Calculated properties

polar orthorhombic ZrO₂ with Ti substituting for 6.25% of the cations, no applied stress, random alloy modelled by one Zr₃₀Ti₂O₆₄ SQS, single-domain, axis convention: 1 the longest axis, 3 parallel to P on the fluorite-referenced branch | PBEsol (remark: not checked against measurements) | elastic modulus C44: 78 GPa | elastic modulus C55: 74 GPa | elastic modulus C66: 115 GPa
vacancy-compensated Sc-doped Pca2₁ HfO₂, Sc on 12.5% of cation sites and vacancies on 3.12% of O sites, single-domain (111) epitaxial film at +2% in-plane biaxial strain, single Hf₂₈Sc₄O₆₂ SQS, 1 ∥ long axis, 3 ∥ polarization defined relative to the fluorite phase | r2SCAN (remark: not checked against measurements) | elastic modulus C44: 69 GPa | elastic modulus C55: 61 GPa | elastic modulus C66: 101 GPa
polar orthorhombic (Pca21) Hf0.5Zr0.5O2 with Ge on 3.12% of the cation sites and uncompensated vacancies on 1.56% of the O sites, stress-free, one quasi-random Zr16Hf15GeO63 cell, single domain, axis 1 the long one and 3 along the polarization as counted from fluorite | LDA (remark: not checked against measurements) | elastic modulus C44: 86 GPa | elastic modulus C55: 91 GPa | elastic modulus C66: 123 GPa
vacancy-compensated Mg-doped Pca2₁ ZrO₂, Mg on 3.12% of cation sites and vacancies on 1.56% of O sites, single-domain (111) epitaxial film at -2% in-plane biaxial strain, single Zr₃₁MgO₆₃ SQS, 1 ∥ long axis, 3 ∥ polarization defined relative to the fluorite phase | r2SCAN (remark: not checked against measurements) | elastic modulus C44: 83 GPa | elastic modulus C55: 83 GPa | elastic modulus C66: 118 GPa